Simulation summary

formula  symmetry  system  theory  4ph share of the total scattering rate of heat-carrying phonons at 300 K (HSE06 phonon BTE) [%]  MFP below which phonons contribute 50% of κ_lat at 300 K (HSE06, BTE) [nm]
InSbTe₃  R3m  temperature: 300  HSE06+D3  8.8  9.7
AgIn₃As₂Te₂  P4̄m2  temperature: 300  DFT-HSE06  23.5  37.3
CaCu₃O₄  Pm3̄n  temperature: 300  DFT-HSE06  4.0  49.1
Hf₂AgN  P6₃/mmc  temperature: 300  DFT-HSE06  11.2  22.3
Ni₂GeO₄  Fd3̄m  temperature: 300  DFT-HSE06  3.0  188.6
Y₂FeSbO₇  Imma  temperature: 300  DFT-HSE06  18.4  10.4
Mg4VO5  C2/m  temperature: 300  DFT-HSE06  6.3  47.0
orthorhombic CaMnO₃  -  temperature: 300  DFT-HSE06  6.8  35.8
GeSe₂  Fd3̄m  temperature: 300  DFT-HSE06  4.2  28.9
MnFeGaO₄  Imma  temperature: 300  DFT-HSE06  4.2  111.9
Li3FeV4O12  P1  temperature: 300  DFT-HSE06  16.1  16.9
MnGa2S4  I-4  temperature: 300  DFT-HSE06  10.0  127.0